With PBE0-D3(BJ)/SMD//B3LYP-D4 with no outer waters and a literature proton hydration energy, we obtain for the deprotonation of [Sr(C6H6O7)(H2O)6] in water to give [Sr(C6H5O7)(H2O)5]⁻, H2O and H⁺ (ligand, in any protonation state: citrate) (remark: the same calculation in ωB97M-V/SMD missed its lab check; the method's mean absolute error on like measurements is 4.1 log units) a pKa at 25 °C of 6.6.
Calculations on hydrolysis of the Zr–O bond in the ZrO2 cluster model Zr(OH)3-OZr(OH)3 by H2O in aqueous solution (model with 6 extra explicit waters, bond hydrolysis in pure water) with PBE0-D3(BJ)/SMD//B3LYP-D4 (remark: this method missed its lab check; the change with temperature is unreliable; the metal has fewer neighbors than in many solids, so may react far more easily than its film; the metal may hold too few waters; ωB97M-V's barriers on metals are below measured ones; forms with a further bridge, which can be much lower, were left out) yield a log10 of the Eyring rate per bond in s⁻¹ (80 °C, in pure water) of 7.3 and a log10 of the Eyring rate per bond in s⁻¹ (160 °C, in pure water) of 8.2.
With optB88-vdW//rev-vdW-DF2, we obtain for SiH2Cl2* → SiHCl2* + H* on Ni-precovered, Si-terminated NiSi2(111) (15.6 Ni/nm²) (slab cell with a surface area of 1.15 nm²) (remark: the same calculation in rev-vdW-DF2 missed its lab check on clean surfaces' barriers; it binds differently on the clean surface; the top lies below the separated reactants or products) an energy of the transition state less that on the clean surface, both relative to the gas of -1.68 eV.
With r2SCAN, we obtain for the P vacancy at the In core of the perfect 60° dislocation in InP (F-43m) (Burgers vector 1/2⟨110⟩, line along ⟨110⟩, glide plane (111), core structure: glide set, with a 5/7 ring and a single period, one defect per 16.7 Å of line) (remark: this method missed its lab check in Si) a binding energy to the dislocation (positive if they attract, charge 0) of 1.41 eV.
Calculations on Mo(PF3) bound to the (001) face of β-Mo2N terminated by both molybdenum and nitrogen with optB88-vdW//rev-vdW-DF2 (remark: the same calculation in rev-vdW-DF2 missed its lab check) yield a formation energy (against Mo(s), HF(g), PH3(g) and H2(g)) of -1.34 eV.
Calculations on aqueous Ga-P scission with HF as the etching species (GaCl2(H2O)-PH2 cluster for GaP) (explicit solvation by 3 extra H2O, etchant conc. 1 M, alternate mechanism to the lowest found, via initial addition of the new ligand to the metal) with r2SCAN-D4/SMD//B3LYP-D4 (remark: this method missed its lab check; the metal has fewer neighbors than in many solids, so may react far more easily than its film; the metal may hold too few waters; ωB97M-V's barriers on metals are below measured ones) yield a Gibbs energy barrier at 25 °C (largest rise from the reactants or any minimum reached first) of 35.4 kJ/mol.
Calculations on CHC(O)CHCC adsorbed on the Rh (100) facet with r2SCAN+rVV10//rev-vdW-DF2 (remark: the same calculation in rev-vdW-DF2 missed its lab check) yield a formation energy (against CH4(g), H2O(g) and H2(g)) of 6.23 eV.
Calculations on an additional tungsten atom in the amorphous SiO2 matrix (ground-state site in each structural model, averaged over models) with r2SCAN+rVV10 on r2SCAN geometries (remark: not checked against measurements; a learned potential made the glass) yield a transition level above valence band (+3/+2) of 0.83 eV, a transition level above valence band (+2/+1) of 1.88 eV and a transition level above valence band (+1/0) of 3.27 eV.
With RPBE on r2SCAN geometries, we obtain for one impact of a neutral 50 eV Ar atom on OH/NH-terminated β-Si3N4(0001) (6.0 and 6.0 nm⁻², respectively) (perpendicular incidence, aimed 0.1 Å off the highest Si atom, path 0.96 Å from O (1.2 Å above the top) and 1.84 Å from H (1.1 Å above the top), substrate at 0 K) (remark: not checked against measurements; one trajectory, not a mean) a lasting energy change (of the relaxed slab and whatever left it, at rest, over the untouched slab and the free projectile) of 3.38 eV.
With r2SCAN+rVV10, we obtain for a surface W atom (bonded to 10 W, and to F and S of the adsorbate; 0.1 Å above the adsorbate-free surface's top heavy atom) beside reacted SF4 (split into S (on W) and 4 × F (on W)) on bare W(110) surface (coverage = 0.88/nm2) (remark: other products may be lower) a shortest bond length W-W of 2.67 Å, a longest bond length W-W of 3.33 Å, a bond length W-F (to the adsorbate) of 2.19 Å and a bond length W-S (to the adsorbate) of 2.90 Å.
With r2SCAN, we obtain for an O atom (bonded to 2 In and 2 Zn; 2.80 Å from the defect) at an O vacancy holding one H (charge +1; as H on metal; the missing O was bonded to 2 In and 2 Zn; nearest metals Zn at 1.8 Å, Zn at 2.0 Å, In at 2.1 Å, In at 3.0 Å and In at 3.7 Å) in amorphous oxide of In and Zn in the atomic ratio 2:1 (remark: not checked against measurements; a learned potential made the glass; includes a lasting rearrangement of the glass; without the cell's charged background, about 0.2 eV higher per unit of positive charge; with the core hole its sign may differ) an initial-state O 1s binding-energy shift (relative to its element's mean in the defect-free film) of 0.01 eV and an initial-state O 1s binding-energy shift (relative to the same atom without the defect) of 0.02 eV.
With HSE06, we obtain for a near-interface oxygen interstitial in a-Al2O3/bixbyite-In2O3(001) (in amorphous Al2O3, 5.0 Å away from interface 1, relaxed coordination 2 × Al + 1 × O in charge state 0 and 3 × Al in charge state -2) (remark: one site in one model; a metastable level; its depth differs with its charge; this method missed its lab check) a transition level above valence band of amorphous Al2O3 (-1/-2) of 1.63 eV and a transition level below conduction band of amorphous Al2O3 (-1/-2) of 3.81 eV.
With r2SCAN on HSE06 geometries, we obtain for Ir on the Zr site (Ir_Zr) in monoclinic ZrO2 (charge -2, spin 1/2, about C1 symmetry, nucleus: Zr with 7 O at 2.03 to 2.29 Å, 3.81 Å from the atom with the most spin) (remark: this charge is never the stable one) a net spin on the atom (in its Voronoi cell) of 0.005 electrons.
Calculations on the vacancy-H pair (v_O–H_i) in m-HfO2 (at the O site with 4 Hf neighbors (average distance 2.20 Å), spin moment 1 μB in the 0 charge state and 0 μB in the -1 charge state, with the 0 charge state in a metastable structure) with DD-r2SCAN + one-dimensional multiphonon theory with HSE06 coupling (remark: one charge is never the lowest (negative U); one vibration describes it poorly; other routes probably dominate; such values missed their lab check badly, and real capture can be far faster) yield a direct multiphonon capture cross-section at 300 K (electron capture at charge 0) of 4e-17 cm².
Calculations on an N vacancy with added F near the Si3N4/Si(001) interface (0.3 Å deep in a-Si3N4, measured from interface 1) with HISS (remark: one site in one model; the carrier is trapped on other atoms nearby; the defect moves or rebonds away from this site; includes a wider rearrangement of the stack; not checked against measurements) yield a binding energy (positive if bound) relative to a free F atom (Fermi level at mid-gap of Si) of 6.96 eV.
With r2SCAN+rVV10//rev-vdW-DF2, we obtain for Si(CH3)2(N(C(CH3)(NCH3))(CH3))* → Si(CH3)(N(C(CH3)(NCH3))(CH3))* + CH3* on the Co(0001) surface (remark: not checked against measurements) a reaction energy (each species adsorbed separately) of 0.08 eV.
Calculations on Cl on the S site (Cl_S) in tungstenite (WS2) (P63/mmc) (overall spin moment 0 μB when the defect charge is +1, 1 μB when it is 0) with HISS + one-dimensional multiphonon theory with HSE06 coupling (remark: the carrier changes its orbital on the way; such values missed their lab check badly, and real capture can be far faster) yield a direct multiphonon capture cross-section at 300 K (hole capture at charge 0) of 5.4e-19 cm².
With HISS, we obtain for extra O atom at an interstitial site near the amorphous Al2O3/amorphous InGaZnO4 interface (4.1 Å into the amorphous InGaZnO4 from interface 2, bonded to 1 Ga + 1 O + 1 Zn at charge 0, bonded to 1 Al + 2 In + 1 Zn at charge -2) (remark: one site in one model; shallow levels aren't counted; includes a wider rearrangement of the stack; its depth differs with its charge) a stable charge with the Fermi level at the VBM of amorphous InGaZnO4 of 0.00 e and a stable charge with the Fermi level at the CBM of amorphous InGaZnO4 of -2 e.
Calculations on Be on Ga's site next to Fe on Ga's site in wurtzite GaN (P63mc) (charge -1, spin 5/2, about C1 symmetry, nucleus: Ga with 4 N at 1.93 to 1.97 Å, 3.12 Å from the atom with the most spin, mean of 2 alike) with HSE06 (remark: the isotropic part lacks core polarization) yield an isotropic ⁶⁹Ga hyperfine coupling a of 9.00 MHz and an axial ⁶⁹Ga hyperfine coupling b (A∥ = a + 2b) of 1.08 MHz.
Calculations on the formation of W(O)2(OH)(OP(O)(OH)2) and W(O)2(OH)(NH2) from W(O)2(OH)(NHW(O)2(OH)) and H3PO4 in water (non-ionized species at 1 mol·L⁻¹ in pure water, solvent not modeled explicitly) with LC-ωPBE-D3(BJ)/SMD//B3LYP-D4 (remark: checked against only a few measurements) yield a Gibbs energy of reaction at 25 °C of -42.0 kJ/mol.
In the lab, GaAs (F-43m) shows a defect level above the valence band of 0.17 eV (for Sn, acceptor, As site). In the lab, GaAs (zincblende, F-43m) shows a defect level above the valence band of 0.17 eV (for Sn, acceptor). Calculations on Sn on the As site (Sn_As) in GaAs (overall spin moment 1 μB when the defect charge is 0, 0 μB when it is -1) with DD-r2SCAN yield a transition level above valence band (0/-1) of 0.26 eV and a transition level below conduction band (0/-1) of 1.09 eV.
With LAK on r2SCAN geometries, we obtain for 4H-SiC:Mn (P63mc, [Mn] = 3.0×10²¹ cm⁻³, 6.25% of C sites) (dopants neutral and periodically repeated, site with 4 Si nearest neighbours (hexagonal), cell held at the undoped r2SCAN lattice, Wyckoff site symmetry m, SOC off) (remark: not checked against measurements; another form is close in energy, and other methods may prefer it; the conduction band edge is ill-defined) a shift on doping of the lowest level into which the conduction band edge splits (minority spin) of -0.699 eV, a spectral weight of the lowest level into which the conduction band edge splits (minority spin) of 22 %, a shift on doping of the second-lowest level into which the conduction band edge splits (minority spin) of 0.073 eV, a spectral weight of the second-lowest level into which the conduction band edge splits (minority spin) of 22 %, a shift on doping of the third-lowest level into which the conduction band edge splits (minority spin) of 0.216 eV and a spectral weight of the third-lowest level into which the conduction band edge splits (minority spin) of 29 %.
Calculations on polar orthorhombic (Pca21) ZrO2 with Ca on 6.25% of the cation sites and compensating vacancies on 3.12% of the O sites ((001) film, εxx = εyy = +2%, single SQS cell (Zr30Ca2O62)) with HSE06 on r2SCAN+rVV10 geometries (remark: not checked against measurements; the polar phase is strongly distorted) yield a theoretical band gap (counting any defect levels) of 5.3 eV.
Calculations on an In atom (neighbours O at 2.04, 2.06, 2.16, 2.33, 2.33 and 2.37 Å; nearest metal Ga at 3.16 Å) in non-crystalline In–Ga–Zn oxide with [In]:[Ga]:[Zn] = 1:2:1 (defect-free quenched configuration #8) with LAK ΔSCF on r2SCAN geometries (remark: not checked against measurements; a learned potential made the glass) yield a core-level In 3d binding-energy shift (relative to its element's mean in the defect-free film) of 0.08 eV.
With LDA, we obtain for ZrO2 in the polar orthorhombic Pca2_1 structure with Mg replacing 3.12% of the cations and O vacancies on 1.56% (compensating) and 3.12% (uncompensated) of the O sites (stress-free, one Zr31MgO61 SQS, monodomain, 1 = long axis, 3 = polarization direction with fluorite as the nonpolar reference) (remark: not checked against measurements) a piezoelectric constant e31 of -0.33 C/m², a piezoelectric constant e32 of -1.29 C/m², a piezoelectric constant e15 of 0.07 C/m² and a piezoelectric constant e24 of 0.99 C/m².
With r2SCAN+rVV10//rev-vdW-DF2, we obtain for the reaction Co(CO)3(NO)* → Co(CO)2(NO)* + CO* on Al/Co-terminated CoAl(110) precovered with 2.2 CH3CH(CH2)CH3 per nm² (0.91 nm² cell) (remark: the same calculation in rev-vdW-DF2 missed its lab check on clean surfaces' barriers; the saddle is mainly another motion than the bond's breaking; the slab's lower magnetic state isn't used; the clean surface's value is doubtful; it binds differently on the clean surface) an energy of the transition state less that on the clean surface, both relative to the gas of -0.22 eV.
Calculations on S migration by the interstitial mechanism in Si2N2O (Cmc21) (path: the lowest for long-range travel along one line, charge 0) with PBEsol (remark: a rival form or path lies close; not checked against measurements) yield a lowest principal value of the saddle's elastic dipole less the ground state's orientation average (positive if it expands the crystal) of 2.1 eV, a middle principal value of the saddle's elastic dipole less the ground state's orientation average (positive if it expands the crystal) of 4.2 eV and a highest principal value of the saddle's elastic dipole less the ground state's orientation average (positive if it expands the crystal) of 22.9 eV.
Calculations on Ir on the Ti site (Ir_Ti) in tetragonal SrTiO3 (I4/mcm) (charge +2, spin 3/2, about C1 symmetry, nucleus: O with 1 Ir at 1.91 Å, 1 Ti at 2.08 Å and 2 Sr at 2.68 to 2.77 Å, 1.91 Å from the atom with the most spin, mean of 2 alike) with r2SCAN on HSE06 geometries (remark: some of the distortion may be the host's own; in a test radical the isotropic part was over 25% off the all-electron value) yield an isotropic ¹⁷O hyperfine coupling a of -7.21 MHz and an axial ¹⁷O hyperfine coupling b (A∥ = a + 2b) of 5.14 MHz.
With r2SCAN, we obtain for an extra Ge atom in amorphous ZrO2 (charge 0, mean over cells' lowest sites) (remark: not checked against measurements; a learned potential made the glass; charge or spin leaves the guest in some cells) a solution energy (against bulk Ge) of 2.44 eV and a solution energy (against a free Ge atom) of -1.44 eV.
With RPBE-D3(0) on r2SCAN+rVV10 geometries, we obtain for one Ne atom on free-standing monolayer 1H-MoS2 with a vacancy of one Mo and three of its S neighbours (cut from the upper face) (remark: r2SCAN+rVV10 missed its lab check on the few such cases measured; the defect has reconstructed, with an atom moved to another site; partly strain, at r2SCAN+rVV10's lattice constant) an energy relative to the free gas (at the transition state for passing through) of 2.92 eV and a barrier to pass through the sheet from its physisorption well on the upper side of 2.97 eV.
Calculations on the reactant complex of the gas-phase protolysis InCl3 + PH3 → In(PH2)Cl2 + HCl (singlet) with ωB97M-V//ωB97X-D3(BJ) (remark: not checked against measurements) yield an enthalpy at 298 K relative to the separated reactants of -64.5 kJ/mol.
With rev-vdW-DF2//r2SCAN+rVV10, we obtain for 4H-SiC(000-1) with one H per top C atom, after an uptake of 4.1 H nm⁻² (0.98 nm² slab cell) (remark: a rebuilt layer, which a real surface needn't reach; on the hexagonally stacked one of this polytype's two terraces; r2SCAN+rVV10 missed its lab check on level shifts) a shift of the vacuum level from the unmodified surface (against the potential deep in the slab) of 0.43 eV.